DFT results

Formula; Space group; Functional; ⟨ε_2^inter⟩ (800–2500 nm)
Rh2InAl; P4/mmm; DFT (r2SCAN); 21
V₄Cr; R-3m; DFT (r2SCAN); 41